Simulation summary

Li17CoO18 (space group R3m), far pair by r2SCAN => total spin moment per cell 10 μB
Tl₅Cl₃Br₂ (space group C2/m), point defect O_Cl (6-fold site), 11.1% O by r2SCAN => total spin moment per cell 1 μB, maximum atom-resolved spin moment 0.726 μB
lithium osmium chloride LiOsCl₆ (space group C2/m), neutral point defect Hᵢ, 32-atom cell by vdW-DF2 (remark: doubtful) => total spin moment per cell 0.138 μB, maximum atom-resolved spin moment 1.761 μB
Ca2BeN2 (space group I4/mmm), C substituting for N, 1 in 10 by SCAN+rVV10 => total spin moment per cell 1 μB, maximum atom-resolved spin moment 0.324 μB
BiSbSeTe₂, point defect Sn_Sb in a sheet, 1 in 7 by LDA => total spin moment per cell 0.978 μB, maximum atom-resolved spin moment 0.136 μB
melilite-type MnSr₂Ge₂O₇, neutral point defect V_O (site 3 of 3), 48-atom cell by r2SCAN+rVV10 => total spin moment per cell 20 μB, maximum atom-resolved spin moment 4.220 μB
Cu₂Ba₃Cs₂Sb₂S₁₀ (space group P-1), point defect P_S (site 1 of 5), 1 in 20 by r2SCAN => total spin moment per cell 1 μB, maximum atom-resolved spin moment 0.208 μB
calcium tin oxide Ca₂SnO₄ (space group Pbam), vanadium atom occupying a tin lattice site, 1 in 4 by r2SCAN+rVV10 => total spin moment per cell 1 μB, maximum atom-resolved spin moment 0.845 μB